compound; symmetry; system; method; remark; result
the aqueous reaction Si(OH)(CH3)3 + HF → SiF(CH3)3 + H2O; -; undissociated molecules at 1 mol/L in pure water, no explicit solvent; ωB97M-V/C-PCM//B3LYP-D4; checked against only a few measurements; Gibbs free energy change for the reaction at 25 °C -41.5 kJ mol⁻¹
hydroxylated α-Al2O3(0001) slab bearing 15.3 bridging OH per square nanometer of surface; -; band of the O-H stretch of hydrogen-bonded OH bonded to two Al (one mode per cell) at the reacting site after the step O-H* + SiCl4 → O-SiCl3* + HCl, supercell cross-section 1.4 nm²; rev-vdW-DF2; the product may have lower forms; average bond length for the stretching mode 0.971 Å
InGaZnO4; P2/m; S on O's site, Ga and Zn ordered in rows, charge +3, spin 1/2, on the O site with 3 In and 1 Zn at a mean 2.12 Å, about C1 symmetry, nucleus: In with 6 O at 2.13 to 2.23 Å, 3.42 Å from the atom with the most spin; HSE06; this charge is never the stable one; "quadrupolar coupling constant C_Q of ¹¹⁵In 165 MHz; η_Q 0.73; Voronoi atomic spin population ρ -0.003 electrons; l = 0 projected spin population in the atom's PAW sphere -0.002 electrons; p-orbital spin population in the atom's PAW sphere -0.002 electrons"
4H-SiC(0001), with one H on each top Si atom; -; etch step (*C)3SiH + H(g) → (*C)2SiH2 + *C• (H• breaking the Si-C back bond, from the Si side), 0.98 nm² cell; r²SCAN+rVV10; "not checked against measurements; on the hexagonally stacked one of this polytype's two terraces"; "energy change on adsorption of the intact reactant (negative if bound) -0.06 eV; E_rxn (product minus isolated reactants) 0.42 eV"
solid C20H34Ge2N4 (SMILES CC[N]1[Ge][N](CC)c2cc3c(cc21)[N](CC(C)(C)C)[Ge][N]3CC(C)(C)C); -; molecular crystal, sp. gr. P21/c, Z(primitive) = 4; r²SCAN-D4//rev-vdW-DF2; the same calculation in rev-vdW-DF2 missed its lab check on differences between like compounds; "static sublimation energy without vibrational contributions 148.7 kJ mol⁻¹; subl. enthalpy (298 K, ΔE_static − 2RT approximation) 143.8 kJ mol⁻¹; ΔE_disp (D4 part of the static sublimation energy) 103.6 kJ mol⁻¹"
SiCl3N(CH3)2 on the Mo/Si-terminated (110) surface of tetragonal MoSi2; -; -; optB88-vdW//rev-vdW-DF2; the same calculation in rev-vdW-DF2 missed its lab check; "surface binding energy of the adsorbate, E_b (negative if bound) -1.74 eV; formation energy referenced to gas-phase CH4, NH3, SiH4, HCl and H2 -2.96 eV"
wurtzite CoO(0001) with 5.7 bridging OH per nm² (a model of native cobalt oxide); -; "reaction [C2H3O2]* + Hf(NMe2)4 → NMe2* + [C2H3O2]Hf(NMe2)3* (Hf(NMe2)4 = tetrakis(dimethylamido)hafnium) at a full inhibitor layer of acetic acid (bound by AcOH + OH* → C2H3O2* + H2O; 5.7 per nm²), simulation cell cross-section 1.40 nm²"; r²SCAN+rVV10; an unconfirmed saddle; "Bader charge on the reacting Co atom in the transition state 1.23 e; Bader charge on the reacting O atom in the transition state -1.30 e; Bader charge on the reacting Hf atom in the transition state 2.48 e; Bader charge on the reacting N atom in the transition state -1.17 e"
H-transfer step from adsorbed H2O2 to the Mo(110) surface, H2O2* → OOH* + H*; -; -; RPBE//rev-vdW-DF2; "only an estimate, as no saddle converged; a reactant or product has no intact minimum"; E_a,app (from the gas-phase reactant) -0.27 eV
ZrO2, orthorhombic Pbca, antipolar, V_O site fraction 3.12%, uncompensated; -; variable-cell relaxation to zero stress, Zr32O62 supercell; r²SCAN+rVV10; -; cell volume per cation 33.52 Å^3
aqueous cleavage of the Si-O bond of Si(OSi(OH)3)F2-OSi(OH)3 (a cluster model of SiO2) by H3PO4; -; with 3 extra explicit water molecules and 1 M etchant, via an associative route; LC-ωPBE-D3(BJ)/SMD//B3LYP-D4; this method missed its lab check; "complexation free energy at 25 °C (reactant complex minus separated reactants) 16.5 kJ mol⁻¹; ΔG(separated reactants → intermediate adduct) at 25 °C 15.5 kJ mol⁻¹; ΔG(separated reactants → TS2) for Si–O bond cleavage with 2 transfers of H at 25 °C 43.4 kJ mol⁻¹; G(product complex) − G(separated reactants) at 25 °C 29.2 kJ mol⁻¹"
aqueous [AsO2(H3SiO4)(OH)]⁻; -; "tetrahedral, singlet, ligand bound by 1 O, protonated at O ×3; ligand, in any protonation state: silicate"; ωB97M-V/SMD//B3LYP-D4 with no outer waters; -; "E(HOMO) -10.446 eV; LUMO level (possibly a diffuse orbital) 0.557 eV; ΔE_solv (continuum model) -310.4 kJ mol⁻¹; μ about the COM 8.05 D"
F solute at the (10-11)[1-210] symmetrical tilt grain boundary in hcp Ru; -; minimum-energy interstitial configuration, one solute per 0.66 nm²; r2SCAN; this method missed its lab check; energy change on moving the solute from a substitutional site in bulk Ru to the segregation site -0.04 eV
the reaction CH2NHC* → CHNHC* + H* on Ni(111); -; -; RPBE//rev-vdW-DF2; not checked against measurements; reaction energy for separately adsorbed reactants and products 0.25 eV
α-quartz silica; P3221, no. 154; C_O-H_i, charge state 0, total spin 1/2, approximate point group C1; HSE06; -; "total carbon spin population 0.78 electrons; total hydrogen spin population 0.07 electrons; total oxygen spin population 0.11 electrons; total silicon spin population 0.04 electrons"
clean TiN(100) surface; -; C atom (bonded to O and Co) of intact adsorbed CoCp(CO)2, adsorption density 0.86 nm⁻²; r²SCAN on r²SCAN+rVV10 geometries; partly dissociated, with a bond stretched by over 18%; "C Bader charge (ground state) 0.79 e; C Bader charge (core-hole state, incl. hole charge) 0.15 e; gain in QTAIM electron population of the adsorbate due to the core hole (exaggerates the charge transfer) 0.86"
gaseous SiHBr2I; -; name: dibromoiodosilane; ωB97M-V//ωB97X-D3(BJ); -; change in cation energy upon geometry optimization from the neutral structure -0.39 eV